Simulation summary

vacuum-separated Hf0.5Zr0.5O2 (-111) slab containing 6 cation layers and constructed from the monoclinic structure (space group P21/c), Hf and Zr in alternate planes, bare, 2 Dy on Hf sites and 1 O vacancy per 44 Å² cell, dopants in the outermost cation layer
functional: LDA on r2SCAN+rVV10 geometries
remark: the same calculation in r2SCAN+rVV10 missed its lab check
Dy dopant segregation energy referenced to the mid-film position, negative for favorable segregation: -1.052 eV per Dy

a free-standing (-111) film of 6 cation layers cut from monoclinic (P21/c) ZrO2, bare, doped with 2 Dy for Zr and 1 O vacancy per 44 Å² cell, dopants in the outermost cation layer
functional: r2SCAN+rVV10
remark: this method missed its lab check
Dy dopant segregation energy referenced to the mid-film position, negative for favorable segregation: -0.974 eV per Dy